monoclinic HfO2 (P21/c), Nb on Hf's site next to Si on Hf's site, charge -1, spin 1, about C1 symmetry, nucleus: Nb with 7 O at 2.10 to 2.31 Å, part of the defect and with the most spin | r2SCAN on HSE06 geometries | site spin magnetisation (Voronoi-cell integration): 1.416 electrons
4H-SiC (P6<sub>3</sub>mc), Si-on-C antisite next to a vanadium substitutional on Si, 4H polytype, charge 0, spin 1/2, on the quasi-cubic site of C and the quasi-cubic site of Si, about C1 symmetry, nucleus: Si with 3 Si at 2.18 to 2.19 Å and 1 V at 2.28 Å, part of the defect, 2.28 Å from the atom with the most spin | PBEsol on HSE06 geometries | site spin magnetisation (Voronoi-cell integration): 0.002 electrons
diamond cubic Si (Fd-3m), Te on Si's site next to Te on Si's site, charge +1, spin 1/2, about C3v symmetry, nucleus: Si with 4 Si at 2.35 to 2.36 Å, 5.73 Å from the atom with the most spin, mean of 6 alike | PBEsol on HSE06 geometries (remark: probably depends on the cell's size) | site spin magnetisation (Voronoi-cell integration): 0.005 electrons